DFT results

potassium lithium neptunium selenide (K2LiNpSe4) [P2/m]
functional: r²SCAN+rVV10
band center ε_4p − E_VBM of occupied Se states: -1.62 eV

lithium copper thorium sulfide (LiCuThS3) [Cmcm]
functional: r2SCAN meta-GGA
band center ε_3p − E_VBM of occupied S states: -2.65 eV

Na3Mn2PaTe6 [C2/m]
functional: r²SCAN+rVV10
band center ε_5s − E_VBM of occupied Te states: -10.53 eV
5p orbital population per Te atom (occupied states): 4.8
band center ε_5p − E_VBM of occupied Te states: -2.12 eV

Tl6SI2Cl2 [C2/m]
functional: r²SCAN+rVV10
band center ε_5p − E_VBM of occupied I states: -2.01 eV
3p orbital population per Cl atom (occupied states): 5.4
band center ε_3p − E_VBM of occupied Cl states: -2.83 eV

rubidium bismuth sulfide (Rb3BiS3) [P2_13]
functional: r²SCAN+rVV10
band center ε_3p − E_VBM of occupied S states: -0.87 eV

Cs2NaCmBr6 [Fm-3m]
functional: r²SCAN+rVV10
band center ε_4p − E_VBM of occupied Br states: -1.22 eV

Lu2CBr2 [R-3m]
functional: r²SCAN+rVV10
band center ε_4p − E_VBM of occupied Br states: -3.39 eV

Na2Cu2US4 [C2/m]
functional: r2SCAN meta-GGA
band center ε_3p − E_VBM of occupied S states: -3.92 eV

cesium lanthanum bismuth selenide (Cs3La2BiSe6) [C2/m]
functional: r²SCAN+rVV10
band center ε_6s − E_VBM of occupied Bi states: -9.61 eV
6p orbital population per Bi atom (occupied states): 2.2
4p orbital population per Se atom (occupied states): 4.9
band center ε_4p − E_VBM of occupied Se states: -1.06 eV

thallium copper cadmium chloride (Tl2CuCdCl5) [Cmc2_1]
functional: r²SCAN+rVV10
band center ε_4d − E_VBM of occupied Cd states: -9.05 eV
3p orbital population per Cl atom (occupied states): 5.5
band center ε_3p − E_VBM of occupied Cl states: -4.05 eV

potassium indium chloride (K3InCl6) [P2_1/c]
functional: r²SCAN+rVV10
band center ε_3p − E_VBM of occupied Cl states: -1.10 eV

barium lead indium iodide (BaPbIn2I6) [R3]
functional: r²SCAN+rVV10
band center ε_5s − E_VBM of occupied In states: -2.82 eV
5p orbital population per In atom (occupied states): 1.0
5p orbital population per I atom (occupied states): 5.4
band center ε_5p − E_VBM of occupied I states: -2.17 eV